DD-r2SCAN predicts that W on Hf's site next to a vacancy of Hf in monoclinic HfO2 (P21/c) (net spin 1 μB at charge -1 and 0 μB at charge -2) (remark: one charge is never the lowest (negative U); the host also self-traps holes; from an extrapolated curve; such barriers missed their lab check, and real ones can be far lower) has a classical barrier for hole capture at charge state -2 (configuration-coordinate diagram) of 0.05 eV. r2SCAN + T-matrix and Boltzmann transport gives C on O's site in alpha-Ga2O3 (R-3c) (charge -1, 1 unpaired electron, no free-carrier scattering, averaged over directions) (remark: this method missed its lab check on dopants that give free carriers; the defect's scattering is probably a little low; leaves out scattering by the defect's spin or reorientation; the change in the bonds probably reaches beyond the atoms calculated) a κL at 300 K with 1 × 10¹⁷ defects/cm³ of 16.3 W/m-K, a 300 K lattice thermal conductivity at a defect density of 1E18 cm-3 of 16.3 W/m-K, a lattice heat conductivity for 1 × 10¹⁹ defects per cubic centimeter at 300 K of 16.2 W/m-K, a lattice thermal conductivity at 300 K for a defect concentration of 1 × 10²⁰ cm⁻³ of 15.4 W/m-K and a κph (T = 300 K, n_def = 1 × 10²¹ cm⁻³) of 11.6 W/m-K. DFT (r2SCAN) gives a defect pair of a carbon-on-oxygen substitution and an aluminum-on-zirconium substitution in monoclinic zirconia (P2₁/c) (charge +1, at a 3-fold site of O, C1 symmetry, local vibrational mode: the only one, an asymmetric O-C-Al stretch) a kinetic energy distribution (KED) fraction for the C atom in the defect of 0.68, a squared amplitude of the normalised mass-weighted eigenvector on one O atom at a distance of 1.43 Å from the defect C of 0.20, a kinetic energy distribution (KED) fraction for the Al atom in the defect of 0.06 and a squared amplitude of the normalised mass-weighted eigenvector on one O atom at a distance of 1.49 Å from the defect C of 0.06. HSE06 on r2SCAN geometries gives an O atom (bonded to 4 Zn; 1.67 Å from the defect) at interstitial H (charge +1; as a hydroxyl; nearest metals Zn at 2.3 Å, Zn at 2.4 Å, Zn at 2.5 Å, Zn at 2.5 Å and Zn at 2.8 Å) in amorphous InZnO_x (In/Zn = 1/5) (remark: such values missed their lab check; a learned potential made the glass) a ¹⁷O C_Q of 2.90 MHz.